First-principles data

Q: What does DFT (r2SCAN) give for In2AgCuBa4O8 (I4/mmm)?
A: The formation enthalpy is -1.79 eV atom⁻¹.

Q: What does hybrid DFT (HSE06) give for MnBa2Se4 (Fmmm) (-3% uniaxial strain along [100]) (remark: not the ground state)?
A: The theoretical band gap is 0.00 eV.

Task: estimate the PET-OMat-S (machine-learned potential) result for cubic perovskite NiAgF3.
Answer: cell volume per atom 12.9 Å³ per atom

Q: What does LAK give for CrNb2Ta2N5 (P-6m2)?
A: The magnetic moment is 0.12 μ_B/atom.